DFT results

compound	symmetry	functional	remark	magnetic moment [μ_B/atom]
Cu2RhTiO6	P-1	DFT-r2SCAN	the magnetic order is undecided	0.10
Fe₇Si	Pm3̄	DFT-r2SCAN	-	2.24